Simulation summary

HF* → F* + H* on Si-terminated Mo5Si3(110) was studied in harmonic transition-state theory on r²SCAN+rVV10//rev-vdW-DF2 (remark: the same calculation in rev-vdW-DF2 missed its lab check on barriers), where its log10 k_fwd (s⁻¹) at 200 °C equals 9.4, its log10 k_fwd (s⁻¹) at 300 °C equals 9.8, its log10 k_fwd (s⁻¹) at 400 °C equals 10.0, its log10 of the reverse rate constant in s⁻¹ at 300 °C, per site at unit coverages equals -3.3 and its log10 of the fraction of gas-phase collisions with the surface that lead to reaction at 300 °C equals -2.2.
Within harmonic transition-state theory on optB88-vdW//rev-vdW-DF2, the reaction cyclo[CH(SiCl2)CHCHCHCH]* → (Cp)* + SiCl2* on Ni/Si-terminated NiSi(010) (axes b < a < c) (remark: the same calculation in rev-vdW-DF2 missed its lab check on barriers) is found to have a log10 k_fwd (s⁻¹) at 200 °C of 2.3, a log10 k_fwd (s⁻¹) at 300 °C of 4.2, a log10 k_fwd (s⁻¹) at 400 °C of 5.5 and a log10 of the reverse rate constant in s⁻¹ at 300 °C, per site at unit coverages of 3.1.